crystal  space group  functional  remark  result
SnZr3  I-4, no. 82  r2SCAN  -  magnetic moment 0.00 μ_B/atom
Sr3LaNb3O12  R3  HSE06  -  calculated minimum direct band gap 4.88 eV
In2CuPS2  Cm, no. 8  r2SCAN  no self-trapped carrier was found  self-trapping energy of the hole polaron 0.00 eV
SnThGe (001)  Cmcm, no. 63  r2SCAN+rVV10  -  γ_surf 1.15 J/m^2